Task: estimate the r2SCAN result for a Ga atom (with a share of the trapped electrons; neighbours O at 1.85, 1.92 and 1.96 Å; nearest metal In at 2.76 Å; 1.69 Å from the defect) at an O vacancy (charge 0; the missing O was bonded to 1 In, 1 Ga and 2 Zn; nearest metals Ga at 1.7 Å, In at 1.8 Å, Zn at 2.5 Å, Zn at 2.6 Å and Ga at 3.4 Å) in amorphous phase of InGaZnO4 (270 K/ps quench) (remark: such values missed their lab check; a learned potential made the glass).
Answer: quadrupole coupling C_Q of ⁷¹Ga -19.5 MHz and field-gradient asymmetry η 0.87